1. Nb2Cr2CN (P4mm): r2SCAN+rVV10 density of states N(E) averaged over approximately E$_{F}$ ± 0.4 eV 0.422 states/eV per atom
2. rhombohedral SnSb$_{2}$S$_{2}$Te$_{2}$ (No. 166), neutral tin antisite on the tellurium site, periodic cell with 28 atoms: r2SCAN meta-GGA density of states N(E) averaged over approximately E$_{F}$ ± 0.4 eV 0.354 states/eV per atom
3. VSSe, 2D slab: GGA-PBE density of states N(E) averaged over approximately E$_{F}$ ± 0.4 eV 0.584 states/eV per atom, near-E$_{F}$ spin polarization 13.06 %, max. atomic spin moment m$_{s}$ 0.729 μ_B
4. trigonal Si$_{2}$GeSn (No. 156), substitutional bismuth impurity at the tin site (next to 3 Ge and 1 Si), 25% Bi-doped: r2SCAN meta-GGA (remark: doubtful) density of states N(E) averaged over approximately E$_{F}$ ± 0.4 eV 0.220 states/eV per atom
5. rhombohedral In$_{2}$Ga$_{3}$Sb$_{5}$ (No. 160), substitutional germanium impurity at the antimony site (site 5 of 5), 20% Ge-doped: r2SCAN meta-GGA density of states N(E) averaged over approximately E$_{F}$ ± 0.4 eV 0.239 states/eV per atom
6. trigonal NbHfS$_{4}$ (No. 164), substitutional antimony impurity at the niobium site, 1-in-4 replacement: PBE+D3(BJ) density of states N(E) averaged over approximately E$_{F}$ ± 0.4 eV 0.240 states/eV per atom
7. monoclinic NbZr$_{4}$N$_{5}$ (No. 12), substitutional oxygen impurity at the nitrogen site (next to 6 Zr), 6.67% O-doped: r2SCAN meta-GGA (remark: doubtful: the cells may differ in a second way, such as a distortion that only some of them made, so their differences needn't come from the stated change) density of states N(E) averaged over approximately E$_{F}$ ± 0.4 eV 0.311 states/eV per atom
8. TiNbCo6 (P4/mmm): GGA-PBEsol density of states N(E) averaged over approximately E$_{F}$ ± 0.4 eV 1.194 states/eV per atom
9. SrZrIn6 (P4/mmm), Al substituting for In (next to 8 In, 2 Sr and 2 Zr), 4.17% Al: GGA-PBE density of states N(E) averaged over approximately E$_{F}$ ± 0.4 eV 0.500 states/eV per atom
10. FeI$_{2}$, 2D slab, +0.5% in-plane biaxial strain: GGA-PBEsol (remark: not the ground state) density of states N(E) averaged over approximately E$_{F}$ ± 0.4 eV 1.010 states/eV per atom, near-E$_{F}$ spin polarization -91.77 %, max. atomic spin moment m$_{s}$ 3.293 μ_B
11. trigonal MoWN$_{2}$ (No. 156), neutral vacant nitrogen site (site 2 of 4), periodic cell with 32 atoms: r2SCAN meta-GGA density of states N(E) averaged over approximately E$_{F}$ ± 0.4 eV 0.380 states/eV per atom
12. tetragonal NiCo$_{2}$Fe (No. 123), substitutional zinc impurity at the iron site, 25% Zn-doped: GGA-PBEsol density of states N(E) averaged over approximately E$_{F}$ ± 0.4 eV 1.026 states/eV per atom, near-E$_{F}$ spin polarization -57.77 %, net spin magnetic moment per cell 22.65 μ_B, max. atomic spin moment m$_{s}$ 2.592 μ_B